Calculated properties

Within HSE06, the sulfur-nickel pair (S(Si)–Ni(i)) in diamond cubic Si (#227) (charge +1, spin 1/2, about C1 symmetry, nucleus: Ni with 1 S at 2.22 Å and 5 Si at 2.28 to 2.57 Å, part of the defect and with the most spin) (remark: transition-metal guests' couplings missed their lab check; much of the isotropic part may be the PAW potential's error; the orbital term is left out, and may be large) is found to have a smallest-magnitude principal value of the ⁶¹Ni hyperfine tensor of -67.3 MHz, a principal component of A(⁶¹Ni) with the second-largest absolute value of -127 MHz, a largest-magnitude principal value of the ⁶¹Ni hyperfine tensor of -136 MHz and a core-electron contribution to the isotropic hyperfine constant A_iso of nickel-61 of 20.1 MHz.